{"formula": "Hf-Ta-Ti compound Hf3Ta3Ti2", "sg": "Pmma, No. 51", "case": "(2,2) superlattice", "xc": "DFT (PBE)", "density [g/cm^3]": 12.51, "average distance from each atom to its closest neighbor [angstrom]": 2.832, "unit cell dimension a [angstrom]": 3.356, "unit-cell edge length b [angstrom]": 9.598, "c-axis lattice parameter [angstrom]": 9.675, "average distance between Ta and its 8 nearest neighbours [angstrom]": 2.890}
{"formula": "WSeTe", "case": "ultrathin sheet, 2L, θ = 180°, Te-over-hollow registry", "xc": "DFT (LDA)", "remark": "doubtful", "conduction band minimum below the vacuum level [eV]": 4.68}
{"formula": "TaNbO4F2", "sg": "P4/mmm, No. 123", "case": "(1,1) superlattice", "xc": "SevenNet-l3i5 (machine-learned potential)", "C44 [GPa]": 30.56, "VRH Poisson's ratio": 0.293}
{"formula": "Mg2CdAsP", "sg": "Pmm2, No. 25", "case": "(1,1) superlattice", "xc": "MACE-MPA-0 (machine-learned potential)", "bulk modulus B_0 [GPa]": 58}